DFT results

## Cu2Th (space group P6/mmm, No. 191)
r²SCAN results
density of electronic states g(E) within roughly 0.4 eV on either side of the Fermi level: 0.680 states/eV per atom

## CSi5 (space group P-6m2, No. 187), B substituting for Si (BSi) (site 1 of 5), 10% B
GGA-PBEsol results
density of electronic states g(E) within roughly 0.4 eV on either side of the Fermi level: 0.183 states/eV per atom

## AuPt (space group R-3m, No. 166)
GGA-PBEsol results
density of electronic states g(E) within roughly 0.4 eV on either side of the Fermi level: 0.632 states/eV per atom

## WNbS3Se, atomically thin sheet
r²SCAN results
remark: doubtful
density of electronic states g(E) within roughly 0.4 eV on either side of the Fermi level: 0.452 states/eV per atom

## W7Ti (space group P2/m, No. 10), neutral W vacancy (VW) (site 3 of 4), 32-atom cell
GGA-PBE results
density of electronic states g(E) within roughly 0.4 eV on either side of the Fermi level: 0.656 states/eV per atom

## ZrVN2 (space group P-3m1), Ti substituting for Zr, under -4.5% of biaxial strain in the (0001) plane (on the ordered crystal's own axes), 1 in 9
GGA-PBEsol results
density of electronic states g(E) within roughly 0.4 eV on either side of the Fermi level: 0.546 states/eV per atom

## CrB (space group Cmcm)
LDA results
density of electronic states g(E) within roughly 0.4 eV on either side of the Fermi level: 0.707 states/eV per atom

## Hf2S (space group P6_3/mmc, No. 194), neutral S vacancy (VS), 24-atom cell
GGA-PBEsol results
density of electronic states g(E) within roughly 0.4 eV on either side of the Fermi level: 0.478 states/eV per atom

## Mo3Al3Si2Ge (space group C2)
LAK results
density of electronic states g(E) within roughly 0.4 eV on either side of the Fermi level: 0.421 states/eV per atom

## MoTe2, atomically thin sheet
r²SCAN results
density of electronic states g(E) within roughly 0.4 eV on either side of the Fermi level: 0.237 states/eV per atom

## TaMoN2 (space group P-6m2), Ti substituting for Ta, 1 in 9
GGA-PBEsol results
density of electronic states g(E) within roughly 0.4 eV on either side of the Fermi level: 0.399 states/eV per atom

## CuLiCo2O8 (space group Immm, No. 71)
GGA-PBEsol results
density of electronic states g(E) within roughly 0.4 eV on either side of the Fermi level: 0.676 states/eV per atom
near-EF spin polarization: -28.41 %
maximum site-projected spin moment: 0.867 μB
ΔE_mix vs. Cmmm CoCuO4 and Cmmm CoLiO4: -47.77 meV/atom

## Pt3TeSSe4 (space group Cm, No. 8), neutral antisite S on the Se sublattice (SSe) (site 4 of 4), 27-atom cell
GGA-PBEsol results
remark: doubtful
density of electronic states g(E) within roughly 0.4 eV on either side of the Fermi level: 0.270 states/eV per atom

## NiPtGe (space group Pmmn, No. 59), Cu substituting for Ni (CuNi), 25% Cu
r²SCAN results
density of electronic states g(E) within roughly 0.4 eV on either side of the Fermi level: 0.390 states/eV per atom

## NbMoN2 (space group Pmm2), neutral N interstitial, 32-atom cell
PW91 results
density of electronic states g(E) within roughly 0.4 eV on either side of the Fermi level: 0.358 states/eV per atom

## PtPd3Sr2 (space group R-3m, No. 166)
AM05 results
density of electronic states g(E) within roughly 0.4 eV on either side of the Fermi level: 0.497 states/eV per atom